Calculated properties

## cubic LuIn3(111) slab in Pm-3m, 7.7 Å thick
LDA results
surface energy: 0.93 J/m2

## tetragonal NaLaTi2O6(100) slab in I-42m, 10.9 Å thick
PET-MAD-S 1.6 (machine-learned potential) results
surface energy: 1.13 J/m2

## monoclinic Zn4SSeTe2(010) slab in Cm, 10.4 Å thick
PBE results
surface energy: 0.24 J/m2

## tetragonal Cu3Se2(100) slab in P-42_1m, 6.2 Å thick
PET-OMat-S (machine-learned potential) results
surface energy: 1.00 J/m2

## cubic Fe(001) slab in Fm-3m, 18.7 Å thick
PBE results
remark: doubtful: it includes the strain energy of another functional's geometry
surface energy: 3.33 J/m2
measured: Fe (δ, Im-3m): mean surface energy = 2.08 J/m² (polycrystal)

## rhombohedral CdMnSeTe(11-20) slab in R3m, 4.4 Å thick
PBE results
remark: not the ground state; doubtful: it includes the strain energy of another functional's geometry
surface energy: 0.21 J/m2

## β-Si3N4(0001) slab, 5.8 Å thick
PBE results
remark: doubtful: it includes the strain energy of another functional's geometry
surface energy: 2.60 J/m2
measured: Si3N4 (phase not stated): mean surface energy = 1.8 J/m² (powder, clean, not oxidised)

## orthorhombic RhCuF8(100) slab in Imm2, 9.3 Å thick
r2SCAN+rVV10 results
remark: doubtful: it includes the strain energy of another functional's geometry
surface energy: 1.00 J/m2